Calculated properties

Br₉Tl₃Y₂ in P3̄m1, trigonal; r2SCAN+rVV10; ρ_calc 5.25 g/cm3; decomposition energy ΔE_d (compound minus competing phases) 79 meV atom⁻¹; atomisation energy per atom 3.66 eV per atom
P₂Pb₂Se₆ in P2₁/c, monoclinic; r2SCAN+rVV10; ρ_calc 6.06 g/cm3; decomposition energy ΔE_d (compound minus competing phases) -112 meV atom⁻¹; atomisation energy per atom 3.37 eV per atom [expt.: density 6.14 g/cm³]
ZrPd2Zn in Fm-3m; PBE; ρ_calc 9.19 g/cm3; decomposition energy ΔE_d (compound minus competing phases) 1 meV atom⁻¹; atomisation energy per atom 4.33 eV per atom; DOS at the Fermi level 0.64 per eV per atom
Bi₂BrI in C2/m, monoclinic; r2SCAN+D4; ρ_calc 6.82 g/cm3
BBe₉NO₉ in Cm, monoclinic; r2SCAN; ρ_calc 3.05 g/cm3; atomisation energy per atom 6.26 eV per atom
CsHg2AuI6 in P1; r2SCAN+rVV10; ρ_calc 6.14 g/cm3; decomposition energy ΔE_d (compound minus competing phases) 30 meV atom⁻¹; atomisation energy per atom 2.04 eV per atom
O₃SSi₂ in C2, monoclinic; rev-vdW-DF2; ρ_calc 2.31 g/cm3; decomposition energy ΔE_d (compound minus competing phases) 72 meV atom⁻¹
CuMnO₆W in P2₁, monoclinic; r2SCAN; ρ_calc 7.14 g/cm3; atomisation energy per atom 5.39 eV per atom